Calculated properties

According to optB88-vdW//rev-vdW-DF2, the reaction AlH(CH3)2* → AlH(CH3)* + CH3* on Al/Ni-terminated NiAl(110) precovered with 3.2 CH2CHCH2 per nm² (0.94 nm² cell) (remark: the same calculation in rev-vdW-DF2 missed its lab check on clean surfaces' barriers; the saddle has no imaginary mode on a rigid slab) has an E_TS − E_IS, with the adsorbed reactant as initial state of 0.38 eV, a reverse activation barrier from the separately adsorbed products of 0.17 eV, a transition-state energy relative to the gas-phase reactant of -1.37 eV and a difference in gas-referenced transition-state energy between the covered and clean surfaces (covered − clean) of -0.07 eV.
According to DFT-r2SCAN, a Ga atom (bonded to 4 O; to 5 O without the defect; 2.33 Å from the defect) at an O vacancy (charge 0; the missing O was bonded to 1 In and 3 Ga; nearest metals Ga at 1.4 Å, In at 2.0 Å, Ga at 2.3 Å, Ga at 2.6 Å and Ga at 3.5 Å) in In-Ga-Zn oxide (amorphous, 1:2:1 metal atomic ratio) (remark: such values missed their lab check; a learned potential made the glass) has a ⁷¹Ga quadrupolar coupling constant C_Q of -7.8 MHz and an electric-field-gradient (EFG) asymmetry η of 0.65.
According to RPBE on r2SCAN+rVV10 geometries, a shorted capacitor of wurtzite Al0.86Sc0.14N (0001) between Co(0001) electrodes (8 cation planes thick, ordered alloy with zigzag chains of the rarer cation, hcp Co strained to fit the film, abrupt single-domain model) (remark: the same calculation in r2SCAN+rVV10 missed its lab check; an electrode reconstructed; includes any change in the interface's bonding) has an electron barrier change ΔΦ_n upon polarization switching (away from the electrode minus toward it) of -0.22 eV.
At the DFT-HSE06 level, C replacing O, plus added H, near the interface of an amorphous SiO2 layer on amorphous InGaZnO4 (depth in a-InGaZnO4 = 1.7 Å, relative to interface 1) (remark: one site in one model; the passivant doesn't stay bonded at the defect; its depth differs with its charge) shows a net magnetic moment (spin only) in charge state +7 of 0.00 Bohr magnetons.
According to PBEsol on HSE06 geometries, C on N's site next to O on N's site in wurtzite AlN (space group P63mc) (charge -1, spin 1/2, about Cs symmetry, nucleus: N with 4 Al at 1.87 to 1.90 Å, 1.9 Å from the atom with the most spin, mean of 2 alike) (remark: this charge is never the stable one) has an isotropic part of the nitrogen-14 hyperfine tensor of 29.7 MHz, a nitrogen-14 anisotropic hyperfine parameter (A∥ − a)/2 of 1.56 MHz and a site spin magnetisation (Voronoi-cell integration) of 0.046 electrons.
According to optB88-vdW//rev-vdW-DF2, NH* → H* + N* on Al/Ru-terminated RuAl(110) (remark: not checked against measurements) has a reaction energy with each species adsorbed separately of -0.08 eV.
At the DFT-HSE06 level, the Hf_{Si}–S_{O} complex in α-quartz O2Si (space group P3221, No. 154) (charge +1, spin 1/2, about C1 symmetry, nucleus: O with 2 Si at 1.60 to 1.62 Å, 3.05 Å from the atom with the most spin, the lower in isotropic coupling's size of 2 such) shows a ¹⁷O principal hyperfine coupling constant (smallest in magnitude) of 1.85 MHz, an intermediate-magnitude principal value of the ¹⁷O hyperfine tensor of 1.91 MHz, a principal component of A(¹⁷O) with the largest absolute value of -10.4 MHz and a core correction A_1c to the ¹⁷O Fermi-contact hyperfine coupling of 3.19 MHz.
According to DFT-HSE06, Au on Si's site next to interstitial Cr in diamond cubic Si (space group Fd-3m) (charge +1, spin 1, about C3v symmetry, nucleus: Si with 3 Si at 2.35 to 2.40 Å, 1 Au at 2.49 Å and 1 Cr at 2.72 Å, 2.72 Å from the atom with the most spin, mean of 3 alike) (remark: may be spin-contaminated; the isotropic part lacks core polarization) has an isotropic part of the ²⁹Si hyperfine tensor of 58.6 MHz and a ²⁹Si dipolar hyperfine coupling T (A∥ = a_iso + 2T) of 12.6 MHz.
At the HSE06 ΔSCF on r2SCAN geometries level, an O atom (neighbours Ga at 1.91 Å (which has 4 O), In at 2.12 Å (5 O), In at 2.21 Å (5 O), In at 2.31 Å (6 O); 2.32 Å from the defect) at an O vacancy (charge 0; the missing O was bonded to 4 In; nearest metals In at 1.7 Å, In at 1.9 Å, In at 2.3 Å, In at 2.4 Å and Ga at 3.5 Å) in a-InGaO (In:Ga = 2:1) (remark: not checked against measurements; a learned potential made the glass; it may ionize in a larger cell) shows an E_B(O 1s) − ⟨E_B(O 1s, defect-free film)⟩ of 0.09 eV.
At the r2SCAN+rVV10//rev-vdW-DF2 level, the reaction Ir(EtCp)(chd)* → Ir(cyclo[C(CHCH3)CHCHCHCH])(chd)* + H* on Ir(111) precovered with 5.6 NH per nm² (1.61 nm² cell, chd: 1,3-cyclohexadiene) (remark: the same calculation in rev-vdW-DF2 missed its lab check on clean surfaces' barriers; the barrier may be too high, as the path starts above the reactants' lowest state; counts from the reactant's rearranged layer; the top may be too high, as its layer is in a higher form than the reactant's; the search may have missed a lower arrangement of the layer) shows a transition-state energy relative to the gas-phase reactant of 0.27 eV.
At the PBEsol on HSE06 geometries level, F on O's site next to Zr on Hf's site in monoclinic HfO2 (space group P21/c) (charge 0, spin 1/2, on the O site with 3 Hf at a mean 2.08 Å, about C1 symmetry, nucleus: Hf with 7 O at 2.04 to 2.25 Å, 5.79 Å from the atom with the most spin) shows a site spin magnetisation (Voronoi-cell integration) of 0.006 electrons.
At the RPBE//r2SCAN+rVV10 level, the reaction O-H* + In(EtCp) → O-In* + EtCpH (first ligand exchange) on hydroxylated bixbyite In2O3(111), OH_br density = 3.4 nm⁻² (br = bridging) (1.78 nm² surface cell) (remark: r2SCAN+rVV10 missed its lab check on barriers; a higher saddle may lie on the way) shows an E_a from the adsorbed state of 1.59 eV, an E_TS − E(separated reactants) of 1.07 eV, an E_a,rev (from adsorbed products) of 0.27 eV and an overall kinetic barrier for reaction and desorption (largest cumulative climb between any state and a later one) of 1.59 eV.
According to DFT-r2SCAN, the Al_{Ti} defect in anatase (O2Ti) (total magnetic moment 1 μB for q = 0 and 0 μB for q = -1) (remark: the same atoms are lower as another defect; from an extrapolated curve; such barriers missed their lab check, and real ones can be far lower) has a Marcus electron-capture barrier, q = 0 of 0.59 eV.
According to DFT-r2SCAN, an In atom (bonded to 6 O; 3.95 Å from the defect) at an O vacancy holding two H (charge 0; as two H on metals; the missing O was bonded to 3 Ga; nearest metals Ga at 1.9 Å, Ga at 2.3 Å, Ga at 2.4 Å, Ga at 2.9 Å and Ga at 3.0 Å) in a-InGaO (In:Ga = 1:2) (remark: such values missed their lab check, which had only other elements; a learned potential made the glass) has a ¹¹⁵In quadrupolar coupling constant C_Q of 156 MHz and an electric-field-gradient (EFG) asymmetry η of 0.28.
At the DFT-r2SCAN level, the V_{Sn} defect in tetragonal rutile O2Sn (total magnetic moment 1 μB for q = -3 and 0 μB for q = -4) (remark: an unsure charge correction; such barriers missed their lab check, and real ones can be far lower) shows a classical activation energy for electron capture at charge -3, from the CC diagram of 0.05 eV.
According to rev-vdW-DF2, NH3 on the (0001) surface of ruthenium precovered with 2.9 CH2CHCH2 species per nm² (surface cell area 1.02 nm²) has a d(N_ads–Ru_surf), shortest of 2.21 Å and a N–H bond length in the adsorbate of 1.02 Å.
At the ωB97M-V//r2SCAN+rVV10 level, MoO2Cl2 adsorbed on GaAs(110), with one OH on each top Ga and one H on each top As (coverage 0.74 per nm², intact) (remark: not checked against measurements; the surface is metastable, as it has a lower form; at best metastable, as a reacted form is lower in r2SCAN+rVV10) shows an energy of adsorption, negative when adsorption is favorable of -1.23 eV.
According to ωB97M-V/C-PCM//B3LYP-D4, water attack on the SiN_x model cluster Si(NH2)3-NH2 in the aqueous phase with rupture of the Si–N bond (1 extra explicit H2O, pure water, associative mechanism) (remark: this method missed its lab check; the change with temperature is unreliable; ωB97M-V's Si-N barriers are far below those from measured etch rates) has a per-bond log10 TST rate (rate in s⁻¹) in water alone at T = 80 °C of -2.4 and a per-bond log10 TST rate (rate in s⁻¹) in water alone at T = 160 °C of -1.0.
At the DFT-HSE06 level, the Ga_{Al}–V_{Al} complex in α-Al2O3 (charge -2, spin 1/2, about C1 symmetry, nucleus: Ga with 6 O at 1.81 to 2.19 Å, part of the defect, 4.13 Å from the atom with the most spin) (remark: the isotropic part lacks core polarization) shows a ⁶⁹Ga principal hyperfine coupling constant (smallest in magnitude) of -1.72 MHz, a gallium-69 hyperfine parameter along the principal axis of second-strongest coupling of -2.55 MHz and a largest-magnitude principal value of the ⁶⁹Ga hyperfine tensor of -2.71 MHz.
According to r2SCAN with HSE06 band edges, the Ru_{i} defect in CN4Si2 (space group Aea2, No. 41) (remark: a lower state may be missing; less sure for a partly filled d or f shell; the host's gap may be too narrow) has a transition level ε(+/0) measured from the VBM of 2.37 eV, a transition level ε(+/0) measured down from the CBM of 3.40 eV, a transition level ε(0/2−) measured from the VBM of 3.77 eV and a transition level ε(0/2−) measured down from the CBM of 2.01 eV.
At the rev-vdW-DF2 level, SiH2I adsorbed on Si-terminated tetragonal MoSi2(112) precovered with 3.6 (Cp) per nm² (1.65 nm² cell) (remark: the layer rearranges into a higher form than its reference, and a lower one may exist; the search may have missed a lower arrangement of the layer) shows an adsorbate net charge from Bader charge analysis of -0.09 e, a ΔWF on adsorption of 0.07 eV and a harmonic ν_max of the adsorbate of 2194 1/cm.
According to DFT-PBEsol, the N_{O}–V_{O} complex in wurtzite BeO (space group P63mc, No. 186) (in the lowest-lying minimum on its diffusion path) (remark: a rival form or path lies close; not checked against measurements) has an Ω_rel for q = -1 with E_F at the valence-band maximum of 0.7 Å^3 and a relaxation volume for q = -1, E_F at the CBM of -7.0 Å^3.
According to r2SCAN+rVV10, a single Co adatom on Au(111) under 3% of biaxial tension (remark: this method missed its lab check on metal adatoms) has an adatom adsorption energy E_ads (gas-phase atom as zero, negative if bound) of -3.307 eV.
At the PBEsol on HSE06 geometries level, the Fe_{Ga}–Li_{i} complex in monoclinic Ga2O3 (charge +1, spin 5/2, on the Ga site with 6 O at a mean 2.00 Å, about C1 symmetry, nucleus: O with 1 Li at 1.83 Å, 2 Ga at 1.87 to 2.04 Å and 1 Fe at 2.00 Å, 2.0 Å from the atom with the most spin) shows a ¹⁷O isotropic hyperfine coupling constant of -12.8 MHz, an anisotropic part b of the ¹⁷O hyperfine interaction (A∥ = a_iso + 2b) of -2.09 MHz, a quadrupolar coupling constant χ of oxygen-17 of 4.06 MHz and a site spin magnetisation (Voronoi-cell integration) of 0.141 electrons.